First-principles data

tetragonal TaNi<sub>2</sub>Pd (#99) / r2SCAN / average volume per atom: 13.1 Å³ per atom